Calculated properties

crystal & symmetry & method & remark & E$_{form}$ [eV/atom] \\
\hline
BaSrPt2O6 & P3m1 & mBEEF & - & -1.7 \\
monoclinic C$_{5}$H$_{2}$BrI$_{2}$N & P2$_{1}$/c & SevenNet-l3i5+D3(BJ) (machine-learned potential) & - & 0.0 \\
SrReF6 & R-3m & SevenNet-0 (machine-learned potential) & - & -2.7 \\
orthorhombic Co$_{2}$NbRu$_{2}$W & Imm2 & HSE06 & - & 0.0 \\
hexagonal ordered InSb$_{0.5}$As$_{0.5}$ & P-6m2 & HSE06 & doubtful: it includes the strain energy of another functional's geometry & 0.0 \\
hexagonal Ca$_{2}$CuP$_{2}$Pd & P-6m2 & r2SCAN & - & -1.1 \\
tetragonal Al$_{3}$Ti$_{4}$V & I4/mmm & HSE06 & - & -0.4 \\
TlSe-type In$_{0.5}$Ga$_{0.5}$Se & - & HSE06 & - & -0.6 \\